Calculated properties

## a-Si2N2O (1.7 NH2 nm⁻², 3.4 OH nm⁻², 3.4 NH nm⁻²), etch step (*O)Si(OH)3 + H2O(g) + H2O(g) → *OH + H2O(g) + Si(OH)4(g) (H2O breaking the last Si-O back bond, with a second H2O as the proton's relay; once the site has reacted with 2 H2O), initial coordination shell of the reacting Si: 4 O at 1.62, 1.63, 1.63 and 1.68 Å, scissile bond 1.68 Å, supercell area 1.18 nm²
r²SCAN+rVV10 results
remark: its edge-sharing tetrahedra may be unusually reactive; one patch of a glass that a learned potential made; one site of one small amorphous model; the surface is metastable, as it has a lower form
highest occupied energy level of the slab relative to vacuum after the reaction step and removal of any gaseous product: -5.48 eV
lowest unoccupied energy level of the slab relative to vacuum after the reaction step and removal of any gaseous product: -1.05 eV
Δμ per cell along the outward normal (final minus initial surface, any gaseous product removed): -0.01 e Å

## α-cristobalite SiO2(101) with a single-silanol surface concentration of 4.9 × 10¹⁴ cm⁻², reaction O-SiH2(NMe2)* + NH3 → O-SiH2(NH2)* + HNMe2 (co-reactant's ligand exchange; following O-H* + SiH2(NMe2)2 → O-SiH2(NMe2)* + HNMe2; the grafted Si is bonded to one O of the surface), 1.63 nm² surface cell
r²SCAN+rVV10 results
slab HOMO energy vs. vacuum before reaction: -6.42 eV
lowest unoccupied energy level of the starting slab with respect to vacuum: -1.11 eV
highest occupied level of the slab relative to the vacuum level after the reaction and removal of any gaseous product: -7.31 eV
slab LUMO energy relative to vacuum after the reaction step (any gaseous product removed): -1.25 eV

## Si(100)-(2×1), with one Br on each dimer atom, etch step (*Si)2(*SiBr)SiBr + Cl2(g) → (*Si)2SiBrCl + *SiBrCl (Cl2 breaking the Si-Si dimer bond), 1.18 nm² cell
r²SCAN+rVV10 results
remark: its k-points omit Γ, so the gap may be too wide
slab HOMO energy vs. vacuum before the reaction step: -5.95 eV
pre-reaction lowest unoccupied energy level of the slab with respect to vacuum: -4.47 eV

## Ge(110), with one H on each top Ge atom, etch step (*Ge)(*GeH)2GeH + HBr(g) → (*GeH)2GeHBr + *GeH (HBr breaking the Ge-Ge back bond), 1.36 nm² cell
r²SCAN+rVV10 results
remark: its k-points omit Γ, so the gap may be too wide
slab HOMO energy vs. vacuum before the reaction step: -4.97 eV
pre-reaction lowest unoccupied energy level of the slab with respect to vacuum: -2.84 eV

## β-Si3N4(0001) with NH2 at 6.0 × 10¹⁴ cm⁻² and NH at 6.0 × 10¹⁴ cm⁻², reaction N-Ta(NH2)2(NMe2)2* + NH3 → N-Ta(NH2)3(NMe2)* + HNMe2 (co-reactant's ligand exchange; following N-H* + Ta(NMe2)5 → N-Ta(NMe2)4* + HNMe2 and then N-Ta(NMe2)4* + NH3 → N-Ta(NH2)(NMe2)3* + HNMe2 and then N-Ta(NH2)(NMe2)3* + NH3 → N-Ta(NH2)2(NMe2)2* + HNMe2; the grafted Ta is bonded to one NH of the surface), 1.50 nm² surface cell
r²SCAN+rVV10 results
slab HOMO energy vs. vacuum before reaction: -4.37 eV
lowest unoccupied energy level of the starting slab with respect to vacuum: -1.06 eV
change in the supercell dipole moment along the outward surface normal from the pre-reaction surface to the TS: 0.06 e Å

## hydroxylated monoclinic HfO2(-111), with 2.3 terminal OH and 2.3 bridging OH per nm², reaction O-H* + AsCl3 → O-AsCl2* + HCl (first ligand exchange), 1.31 nm² cell
r²SCAN+rVV10 results
remark: the reference surface relaxed to a lower form; the surface rearranged as it relaxed
highest occupied level of the slab relative to the vacuum level after the reaction and removal of any gaseous product: -7.37 eV
slab LUMO energy relative to vacuum after the reaction step (any gaseous product removed): -3.13 eV
Δμz per cell (z outward, surface after the step minus surface before, any gaseous product removed): -0.45 e Å

## amorphous InGaZnO4 with 6.9 × 10¹⁴ OH groups/cm², reaction O-H* + SnCl4 → O-SnCl3* + HCl (first ligand exchange), 1.16 nm² surface cell
r²SCAN+rVV10 results
remark: one patch of a glass that a learned potential made
slab HOMO energy vs. vacuum before reaction: -5.86 eV
lowest unoccupied energy level of the starting slab with respect to vacuum: -3.99 eV

## Si0.5Ge0.5(100)(2×1) with two H per dimer (one on each atom), etch step (*Si)SiH3 → *SiH + SiH2(g) (SiH2 leaving; once the site has reacted with 2 H2), reactive Si, pre-reaction bond lengths H 1.48, H 1.49, H 1.49, Si 2.35 Å, 1.48 Å and 2.35 Å bonds broken, 1.22 nm² supercell
r²SCAN+rVV10 results
remark: its k-points omit Γ, so the gap may be too wide; may include the relief of strain in an etched pit; one random arrangement of the alloy
highest occupied energy level of the slab relative to vacuum after the reaction step and removal of any gaseous product: -5.07 eV
lowest unoccupied energy level of the slab relative to vacuum after the reaction step and removal of any gaseous product: -3.25 eV

## H-capped 4H-SiC(11-20), reaction SiH4(g) + H* → SiH3* + H2(g) (exchange with a surface group; the molecule's Si atom gives one of its own H atoms to the leaving group, and takes the surface's) at a surface Si atom, 1.07 nm² surface cell
r²SCAN+rVV10 results
remark: its k-points omit Γ, so the gap may be too wide
slab HOMO energy vs. vacuum before reaction: -5.60 eV
lowest unoccupied energy level of the starting slab with respect to vacuum: -1.64 eV
highest occupied level of the slab relative to the vacuum level after the reaction and removal of any gaseous product: -5.72 eV
slab LUMO energy relative to vacuum after the reaction step (any gaseous product removed): -1.80 eV

## hydroxylated wurtzite ZnO(0001), with 5.6 bridging OH per nm², etch step *Zn + *OH + HI(g) → *Zn-I + H2O(g) (HI turning OH into H2O), 1.08 nm² cell
r²SCAN+rVV10 results
remark: the polar slab has an unscreened field
slab HOMO energy vs. vacuum before the reaction step: -4.23 eV
pre-reaction lowest unoccupied energy level of the slab with respect to vacuum: -2.70 eV
highest occupied energy level of the slab relative to vacuum after the reaction step and removal of any gaseous product: -5.25 eV
lowest unoccupied energy level of the slab relative to vacuum after the reaction step and removal of any gaseous product: -3.65 eV